Simulation summary

The (10-10) surface of K3Zn7InSn6Sb10 in R3c was studied in r²SCAN (remark: perhaps lowered by a distortion), where its surface energy equals 0.39 J/m2.
The (310) surface of MgSiBP3 in Cc was studied in r²SCAN, where its surface energy equals 0.92 J/m2.
Within HSE, SiPF7 in P1 is found to have a calculated least direct gap of 7.79 eV.
Zn3Zr in Pm-3m (spin-orbit: if heavy) was studied in r²SCAN, where its logarithmic mean energy of the phonons that couple in r2SCAN, with any correction for spin-orbit coupling equals 12.1 meV, its London penetration depth without defects in r2SCAN, with any correction for spin-orbit coupling equals 51 nm, its coherence length without defects in r2SCAN, with any correction for spin-orbit coupling equals 195 nm, its spread of the superconducting gap over the Fermi surface in r2SCAN, with any correction for spin-orbit coupling equals 37 % and its product of λ and the phonons' mean square energy in r2SCAN, with any correction for spin-orbit coupling equals 132 meV².
Within r²SCAN, Ba7Cl2F12 in P-6 is found to have a share of the positive part of the expansion at 300 K that modes with a negative Grüneisen parameter cancel, by r2SCAN of 0.00 % and a mismatch between 17 × 10⁻⁶/K and the mean linear thermal expansion at 300 K by r2SCAN of 5.3 10⁻⁶/K.
TiP-type HfP in P63/mmc was studied in r²SCAN, where its shear modulus equals 90 GPa and its Young's modulus equals 226 GPa.
Within r²SCAN, the (331) surface of GaCu3S4 in P-43m is found to have a surface energy of 0.61 J/m2.
Al2Lu3SmO9 in P2_1/c was studied in r²SCAN, where its shear modulus equals 73 GPa and its Young's modulus equals 188 GPa.
MoLuC2 in P6_3/mmc was studied in GGA-PBEsol, where its formation energy equals -0.36 eV/atom.
Within r2SCAN+rVV10, WSb2 in C2/m is found to have a density of 11.13 g/cm³, an energy above competing phases of 255 meV/atom, a cohesive energy of 4.41 eV/atom and a states at Fermi level of 0.34 per eV per atom.
Within HSE06, intrinsic part, bands filled at 300 K, RhSb3 in Im-3 is found to have a spin Hall conductivity in HSE06 of -3 ħ/e S/cm and a spin Hall conductivity in HSE06 with the spin along its own flow of 2 ħ/e S/cm.
Within r2SCANh, NaNbO3 (sodium metaniobate) in R-3c is found to have a magnetic moment of 0.00 μB/atom.
PtRh5Hf2B in I4mm was studied in r²SCAN, where its shear modulus equals 107 GPa and its Young's modulus equals 282 GPa.
Within HSE06 with spin-orbit coupling where it matters, over all directions, SiP in P-62c (carriers: electrons) is found to have an electron effective mass of 0.41 m_e.
Ti4As3 in I-43d (start: r²SCAN) was studied in G0W0@r2SCAN, where its lifetime of electrons at 2 eV by G0W0 equals 3.1 fs, its inelastic mean free path of electrons at 2 eV by G0W0 equals 0.4 nm, its lifetime of holes at 2 eV by G0W0 equals 5.2 fs, its inelastic mean free path of holes at 2 eV by G0W0 equals 1.6 nm and its inelastic mean free path of electrons at 5 eV by G0W0 equals 0.3 nm.
Within AMSET without the carriers' screening of phonons (r2SCAN's bands fitted to HSE06's, with spin-orbit coupling), Na2AuP in C2/c is found to have a mobility of electrons at 600 K by AMSET of 23 cm²/(V s), a peak power factor with electrons at 600 K by AMSET of 4.8 μW/(cm K²), a Seebeck coefficient with 10¹⁹ electrons per cm³ at 600 K by AMSET of -287 μV/K, a peak figure of merit with electrons at 600 K for an assumed lattice of 0.22, a mobility of electrons at 600 K by AMSET along the second-best axis of 29 cm²/(V s) and a rate at which polar phonons scatter electrons in the pure crystal at 600 K of 179.2 per ps.